r2SCANh predicts that KHoO2 (space group R-3m) (remark: without LO-TO splitting) has a highest zone-center phonon of 497 cm-1.
r2SCAN+rVV10 predicts that hexagonal Sc10Ga3Te3 (space group P-62m) has a largest atomic moment of 0.18 μB, a magnetisation of 0.00 T, a size of the spin polarisation at Fermi level of 0.00 % and a lead of parallel spins over the best other order of -4 meV per magnetic atom.
DFT (PBEsol) gives monoclinic Ti8C4N3 (space group C2/m) a shear modulus of 182 GPa and a Young's modulus of 440 GPa.
DFT (r2SCAN) predicts that orthorhombic CaPtSn (space group Pnma) has a magnetic moment of 0.00 μB/atom.
DFT (LDA) predicts that the (131) surface plane of orthorhombic MoCr3 (space group Cmcm) (spin polarization neglected) has a surface energy of 3.71 J/m2.
phonons alone in r2SCAN, at 300 K gives tetragonal SmRuGe (space group P4/nmm) a mean free path of electrons at 300 K in r2SCAN of 3.1 nm.
DFT (r2SCAN) gives trigonal K3NdSb2O6 (space group P-3) (remark: 4f moments left out) a magnetic moment of 0.00 μB/atom.
hybrid DFT (HSE06) predicts that monoclinic ScGaO3 (space group C2/m) has a formation energy of -2.86 eV/atom.
hybrid DFT (HSE06) predicts that rhombohedral LaAlO3 (space group R-3c) has a theoretical least direct gap of 5.52 eV, a density of 6.55 g/cm³ and an energy above competing phases of -44 meV/atom. Measurements on it find a band gap of 5.6 eV (perovskite) and a density of 6.532 g/cm³ (perovskite, from unit-cell volume).
DFT (r2SCAN) predicts that Mg2ZnS3 (space group Cc) has a lattice thermal conductivity in its best direction at 300 K by the Boltzmann equation in r2SCAN of 13.98 W/(m K).
r2SCAN+rVV10 predicts that the (111) surface plane of tetragonal BaInAs (space group P4/nmm) has a work function of 3.64 eV.
Boltzmann equation in r2SCAN predicts that EuAl2S4 (space group Fddd) (temperature: 300) (remark: without scattering by spins) has a mean lattice thermal conductivity in r2SCAN at 300 K of 2.88 W/(m K), a lattice thermal conductivity in its worst direction at 300 K by the Boltzmann equation in r2SCAN of 1.97 W/(m K) and a ratio of the best direction's lattice thermal conductivity to the worst's at 300 K by the Boltzmann equation in r2SCAN of 1.92.